Relaxed structures from a DFT study of the reaction PH3(g) + Cl* → PH2* + HCl(g) (exchange with a surface group; the molecule's H atom bonds to the surface group's Cl atom, and the rest of the molecule stays on the surface) at a surface In atom on otherwise clean InAs(110)

They can include metastable forms and reference structures, such as a clean host or a free molecule. Learned potentials proposed many of the starting structures, and made any amorphous part.

A slab (As30ClH16In30P), relaxed in r2SCAN+rVV10 with the first 24 atoms held:
78
Lattice="12.9031 0 0 0 12.1652 0 0 0 27.5" pbc="T T F"
H 0 1.01 6
H 4.301 1.01 6
H 8.602 1.01 6
H 0 7.093 6
H 4.301 7.093 6
H 8.602 7.093 6
H 2.151 3.679 6.18
H 6.452 3.679 6.18
H 10.753 3.679 6.18
H 2.151 9.761 6.18
H 6.452 9.761 6.18
H 10.753 9.761 6.18
In 0 0 7.429
In 4.301 0 7.429
In 8.602 0 7.429
As 2.151 4.562 7.429
As 6.452 4.562 7.429
As 10.753 4.562 7.429
In 0 6.083 7.429
In 4.301 6.083 7.429
In 8.602 6.083 7.429
As 2.151 10.645 7.429
As 6.452 10.645 7.429
As 10.753 10.645 7.429
In 2.156 2.94 9.518
In 6.449 2.953 9.539
In 10.754 2.951 9.539
In 2.156 9.032 9.538
In 6.448 9.03 9.535
In 10.751 9.027 9.532
As 0.001 1.424 9.608
As 4.306 1.42 9.612
As 8.601 1.435 9.598
As 0.004 7.511 9.604
As 4.302 7.503 9.612
As 8.598 7.506 9.609
As 2.158 4.448 11.684
As 6.455 4.431 11.731
As 10.747 4.437 11.729
In 4.317 5.971 11.739
In 8.6 5.973 11.731
In 12.895 5.961 11.711
As 2.155 10.511 11.736
As 6.471 10.517 11.722
As 10.739 10.521 11.715
In 4.314 12.036 11.724
In 12.898 12.037 11.713
In 8.603 12.074 11.717
In 2.161 2.88 13.809
As 12.901 7.532 13.82
As 4.326 1.406 13.883
As 12.877 1.435 13.854
As 8.596 1.46 13.856
As 4.314 7.491 13.873
As 8.597 7.503 13.89
In 6.439 9.045 13.946
In 10.744 9.049 13.935
In 6.439 3.003 13.981
In 10.746 2.996 13.973
In 2.175 9.032 13.964
In 8.58 11.64 15.533
In 12.899 11.619 15.535
In 8.59 5.534 15.607
In 4.315 11.584 15.579
As 2.185 4.583 15.821
In 12.728 5.811 15.762
In 4.539 5.907 15.958
As 6.481 4.208 16.326
As 10.739 4.242 16.317
As 2.132 10.333 16.283
As 6.472 10.31 16.288
As 10.738 10.351 16.252
H 2.101 3.655 17.011
Cl 4.238 7.313 17.906
P 0.334 7.322 17.955
H 1.691 7.666 18.135
H 12.579 8.553 18.148
H 0.052 6.689 19.183

A slab (As30ClH16In30P), relaxed in r2SCAN+rVV10 with the first 24 atoms held:
78
Lattice="12.9031 0 0 0 12.1652 0 0 0 27.5" pbc="T T F"
H 0 1.01 6
H 4.301 1.01 6
H 8.602 1.01 6
H 0 7.093 6
H 4.301 7.093 6
H 8.602 7.093 6
H 2.151 3.679 6.18
H 6.452 3.679 6.18
H 10.753 3.679 6.18
H 2.151 9.761 6.18
H 6.452 9.761 6.18
H 10.753 9.761 6.18
In 0 0 7.429
In 4.301 0 7.429
In 8.602 0 7.429
As 2.151 4.562 7.429
As 6.452 4.562 7.429
As 10.753 4.562 7.429
In 0 6.083 7.429
In 4.301 6.083 7.429
In 8.602 6.083 7.429
As 2.151 10.645 7.429
As 6.452 10.645 7.429
As 10.753 10.645 7.429
In 2.154 2.936 9.514
In 6.444 2.947 9.533
In 10.755 2.947 9.535
In 2.158 9.038 9.546
In 6.45 9.033 9.537
In 10.745 9.035 9.535
As 0 1.418 9.612
As 4.301 1.413 9.613
As 8.6 1.433 9.601
As -0.001 7.52 9.598
As 4.302 7.507 9.609
As 8.601 7.507 9.608
As 6.452 4.436 11.72
As 10.751 4.436 11.727
As 2.155 4.452 11.676
In 4.315 5.975 11.733
In 8.599 5.972 11.727
In 12.897 5.969 11.699
As 6.464 10.512 11.727
As 10.735 10.523 11.719
In 4.305 12.027 11.726
In 12.901 12.034 11.725
In 8.594 12.07 11.72
As 2.15 10.499 11.755
In 2.175 2.883 13.801
As 0.005 7.566 13.815
As 4.325 1.394 13.866
As 8.572 1.45 13.866
As 12.892 1.424 13.871
In 10.738 2.947 13.937
As 4.313 7.488 13.873
As 8.582 7.501 13.882
In 10.725 9.052 13.941
In 6.416 3.002 13.959
In 2.207 9.064 14.022
In 6.426 9.059 13.966
In 12.682 5.653 15.522
In 8.588 11.619 15.543
In 8.578 5.533 15.59
In 0.011 11.599 15.56
In 4.312 11.725 15.748
As 2.179 4.606 15.83
In 4.552 5.946 15.983
As 6.468 4.205 16.308
As 10.716 4.208 16.305
As 2.149 10.341 16.329
As 6.469 10.313 16.287
As 10.745 10.336 16.258
H 2.004 3.662 16.999
Cl 4.284 7.324 17.918
P 4.612 1.151 18.001
H 5.915 1.611 18.272
H 3.903 2.331 18.31
H 4.372 0.439 19.196

A slab (As30ClH16In30P), relaxed in r2SCAN+rVV10 with the first 24 atoms held:
78
Lattice="12.9031 0 0 0 12.1652 0 0 0 27.5" pbc="T T F"
H 0 1.01 6
H 4.301 1.01 6
H 8.602 1.01 6
H 0 7.093 6
H 4.301 7.093 6
H 8.602 7.093 6
H 2.151 3.679 6.18
H 6.452 3.679 6.18
H 10.753 3.679 6.18
H 2.151 9.761 6.18
H 6.452 9.761 6.18
H 10.753 9.761 6.18
In 0 0 7.429
In 4.301 0 7.429
In 8.602 0 7.429
As 2.151 4.562 7.429
As 6.452 4.562 7.429
As 10.753 4.562 7.429
In 0 6.083 7.429
In 4.301 6.083 7.429
In 8.602 6.083 7.429
As 2.151 10.645 7.429
As 6.452 10.645 7.429
As 10.753 10.645 7.429
In 2.155 2.936 9.515
In 6.444 2.947 9.534
In 10.754 2.947 9.535
In 2.159 9.039 9.545
In 6.45 9.033 9.537
In 10.745 9.035 9.535
As 0.001 1.419 9.612
As 4.302 1.412 9.615
As 8.6 1.433 9.601
As 0 7.521 9.597
As 4.302 7.506 9.61
As 8.6 7.507 9.608
As 6.453 4.434 11.722
As 10.75 4.436 11.727
As 2.156 4.453 11.676
In 4.318 5.975 11.734
In 8.598 5.972 11.727
In 12.896 5.967 11.696
As 6.466 10.511 11.729
As 10.738 10.524 11.718
In 0.001 12.034 11.724
In 4.309 12.028 11.729
In 8.596 12.069 11.719
As 2.153 10.499 11.754
In 2.175 2.88 13.798
As 0.003 7.564 13.809
As 4.325 1.391 13.872
As 8.575 1.45 13.864
As 12.893 1.421 13.872
In 10.74 2.947 13.938
As 4.318 7.486 13.875
As 8.581 7.507 13.879
In 10.724 9.054 13.94
In 6.418 3 13.963
In 2.206 9.055 14.015
In 6.425 9.068 13.975
In 12.691 5.653 15.518
In 8.586 11.626 15.548
In 8.593 5.542 15.587
In 0.011 11.594 15.559
As 2.185 4.604 15.828
In 4.304 11.724 15.76
In 4.566 5.944 15.984
As 6.489 4.208 16.309
As 10.725 4.21 16.304
As 2.145 10.326 16.321
As 6.465 10.326 16.295
As 10.742 10.336 16.259
H 1.996 3.665 16.999
H 4.36 2.654 17.864
Cl 4.286 7.312 17.925
P 4.273 1.251 17.983
H 3.145 1.167 18.827
H 5.272 1.063 18.96

A slab (As30H15In30P), relaxed in r2SCAN+rVV10 with the first 24 atoms held:
76
Lattice="12.9031 0 0 0 12.1652 0 0 0 27.5" pbc="T T F"
H 0 1.01 6
H 4.301 1.01 6
H 8.602 1.01 6
H 0 7.093 6
H 4.301 7.093 6
H 8.602 7.093 6
H 2.151 3.679 6.18
H 6.452 3.679 6.18
H 10.753 3.679 6.18
H 2.151 9.761 6.18
H 6.452 9.761 6.18
H 10.753 9.761 6.18
In 0 0 7.429
In 4.301 0 7.429
In 8.602 0 7.429
As 2.151 4.562 7.429
As 6.452 4.562 7.429
As 10.753 4.562 7.429
In 0 6.083 7.429
In 4.301 6.083 7.429
In 8.602 6.083 7.429
As 2.151 10.645 7.429
As 6.452 10.645 7.429
As 10.753 10.645 7.429
In 2.157 2.931 9.511
In 6.441 2.943 9.532
In 10.754 2.944 9.533
In 2.148 9.041 9.545
In 6.462 9.038 9.539
In 10.747 9.041 9.54
As 0 1.418 9.616
As 4.301 1.409 9.616
As 8.6 1.432 9.606
As 4.304 7.521 9.598
As 8.605 7.504 9.608
As 12.899 7.516 9.599
As 2.151 4.441 11.681
As 6.455 4.42 11.731
As 10.745 4.419 11.735
In 4.314 5.958 11.689
In 8.598 5.966 11.724
In 12.89 5.954 11.693
As 2.152 10.516 11.738
As 6.465 10.527 11.718
As 10.739 10.534 11.722
In 0 12.049 11.744
In 8.597 12.079 11.737
In 4.309 12.045 11.751
In 2.207 2.84 13.79
As 0.01 7.575 13.787
As 4.316 7.564 13.799
As 4.32 1.318 13.932
As 0.002 1.403 13.919
As 8.588 1.418 13.917
In 6.402 2.916 13.939
In 10.75 2.929 13.95
As 8.573 7.53 13.852
In 10.728 9.062 13.942
In 2.182 9.123 14.018
In 6.441 9.136 13.987
In 8.589 5.562 15.539
In 4.555 5.685 15.537
In 12.64 5.693 15.509
In 0.029 11.564 15.624
In 8.562 11.582 15.621
As 2.145 4.615 15.819
In 4.288 11.927 16.125
As 6.493 4.205 16.307
As 10.704 4.223 16.307
As 2.172 10.307 16.332
As 6.414 10.322 16.313
As 10.743 10.308 16.277
H 2.177 3.673 16.997
P 4.074 1.482 17.999
H 5.466 1.541 18.274
H 3.832 0.49 18.989
